Simulation summary

We ran GGA-PBE on AsTe in Fm-3m (-0.5% biaxial strain in the (111) plane) and found that its energy relative to the unstrained cell is 0.165 meV/atom and its mean in-plane stress, positive in tension is -0.256 GPa.